Computed values

According to DFT (r2SCAN), Ag3CdBi8S15 [P1] (middle pair) has a d_min(Cd–Cd) of 4.666 angstrom.